DFT results

## TlReOCl5 (Cc)
r²SCAN+rVV10 results
largest altermagnetic splitting: 0.32 eV
mean altermagnetic splitting: 0.039 eV
lead of the best altermagnetic order over the best other: 0.0 meV per magnetic atom

## NaPrTc2O6 (R32)
r2SCAN results
largest altermagnetic splitting: 0.11 eV
lead of the best altermagnetic order over the best other: 77.1 meV per magnetic atom

## LiCuMnS2 (I212121)
r2SCAN results
largest altermagnetic splitting: 0.29 eV
mean altermagnetic splitting: 0.049 eV
lead of the best altermagnetic order over the best other: 27.1 meV per magnetic atom

## molybdenum(III) bromide (R-3c)
r²SCAN+rVV10 results
largest altermagnetic splitting: 0.15 eV
mean altermagnetic splitting: 0.033 eV
lead of the best altermagnetic order over the best other: 9.8 meV per magnetic atom

## calcite-type FeBO3 (R-3c)
r²SCAN+U results
largest altermagnetic splitting: 0.34 eV
mean altermagnetic splitting: 0.057 eV
lead of the best altermagnetic order over the best other: 38.2 meV per magnetic atom

## Mn3Fe2O2F8 (P21/c)
r²SCAN+U results
largest altermagnetic splitting: 0.26 eV
mean altermagnetic splitting: 0.068 eV
lead of the best altermagnetic order over the best other: 1.2 meV per magnetic atom

## FeGaO2(OH)2 (Fdd2)
r²SCAN+U results
largest altermagnetic splitting: 0.30 eV
mean altermagnetic splitting: 0.077 eV
lead of the best altermagnetic order over the best other: 49.3 meV per magnetic atom

## Cu2(AsO4)F (C2/c)
r2SCAN results
largest altermagnetic splitting: 0.21 eV
mean altermagnetic splitting: 0.047 eV
lead of the best altermagnetic order over the best other: 1.3 meV per magnetic atom

## MnFeF4 (I41md)
r²SCAN+U+rVV10 results
largest altermagnetic splitting: 0.32 eV
mean altermagnetic splitting: 0.067 eV
lead of the best altermagnetic order over the best other: 7.6 meV per magnetic atom

## chalcopyrite MnSnAs2
r2SCAN results
largest altermagnetic splitting: 0.27 eV
mean altermagnetic splitting: 0.038 eV
lead of the best altermagnetic order over the best other: 10.9 meV per magnetic atom

## Na2CuNiF6 (P21/c)
r²SCAN+U results
largest altermagnetic splitting: 0.14 eV
mean altermagnetic splitting: 0.031 eV
lead of the best altermagnetic order over the best other: 0.0 meV per magnetic atom

## CoF3 (Imma)
r²SCAN+U results
largest altermagnetic splitting: 0.23 eV
mean altermagnetic splitting: 0.035 eV
lead of the best altermagnetic order over the best other: 22.7 meV per magnetic atom